First-principles data

Ba5Ga2 (space group Ibam) by r2SCAN meta-GGA => minimum barium–gallium bond distance d_min 3.34 angstrom
Ba2LaMnSe5 (space group Cmc21) by r2SCAN+rVV10 => elastic tensor component C44 12.5 GPa, elastic tensor component C55 30.4 GPa, elastic tensor component C66 22.3 GPa
C12H12CdN4O5S (space group P-1) by r2SCAN + SOC => valence-band spin splitting 0.00 meV, valence-band linear Rashba/Dresselhaus spin-splitting coefficient 0.00 eV Å, spin splitting ΔCB 0.00 meV, spin-splitting strength α in the conduction band 0.00 eV Å
CaMnSb2 (space group P4/nmm) by r2SCAN+rVV10 => total DOS at the Fermi energy calculated with SOC 0.16 per eV per atom